DFT results

Mg3Zn4S5Se2 [R3m], Br substituting for Se (next to 4 Mg), 1 in 6; DFT-HSE06 (remark: doubtful: the k-mesh, or the interpolation on it, may be too coarse); calculated largest Eg near the Fermi energy 2.251 eV
Ti₂Pd₂Ag, film, in (100) orientation,, ≈15-Å-thick layer, indices in the ordered crystal's lattice basis; HISS; calculated bandgap 0.00 eV
TiSe [P-6m2], (11-20) surface, 6.7 Å film; DFT-HSE06 (remark: doubtful: the gap is so narrow that the bands may be crossed or inverted); calculated lowest direct band-gap energy E_dir 0.120 eV
monoclinic Ti₅Ta₅W₂ [C2/m, No. 12], W_Ta⁰ center (site 3 of 3), 36-site supercell, all Δμ = 0 relative to the elemental phases; rev-vdW-DF2 (remark: doubtful: it includes the strain energy of another functional's geometry); formation energy E_f -0.21 eV